Calculated properties

With HSE06+D3(BJ), we obtain for triclinic C23H25NO4 (P-1) (at 2 GPa) (remark: doubtful: the cell isn't fully relaxed) a lowest zone-center optical phonon frequency (negative if imaginary) of 44.87 1/cm.
Calculations on monoclinic PtCu5 (P2/m) with hybrid DFT (HSE06) yield a lowest zone-center optical phonon frequency (negative if imaginary) of 73.24 1/cm.
With hybrid DFT (HSE06), we obtain for hexagonal Mn4C2PSe (P-6m2) (remark: doubtful) a lowest zone-center optical phonon frequency (negative if imaginary) of 89.45 1/cm.
Calculations on monoclinic BaTeP2O8 (C2/m) with MACE-MPA-0 (machine-learned potential) yield a lowest zone-center optical phonon frequency (negative if imaginary) of -104.3 1/cm.